r2SCAN + T-matrix and Boltzmann transport gives a magnesium dopant on a silicon site in 4H-silicon carbide (1×10²⁰ cm⁻³ defects of charge -2 on quasi-cubic Si sites of the 4H lattice, ignoring scattering by free carriers) (remark: this method missed its lab check on dopants that give free carriers; the defect's scattering is probably a little low) a mean phonon-defect scattering rate from the force-constant change alone (2 THz) of 0.078 ns⁻¹, a mean phonon-defect scattering rate from the force-constant change alone (3 THz) of 0.40 ns⁻¹, a mean phonon-defect scattering rate from the force-constant change alone (4 THz) of 1.4 ns⁻¹, a mean phonon-defect scattering rate from the force-constant change alone (6 THz) of 21 ns⁻¹, a mean phonon-defect scattering rate from the force-constant change alone (8 THz) of 140 ns⁻¹ and a mean phonon-defect scattering rate from the force-constant change alone (12 THz) of 67 ns⁻¹.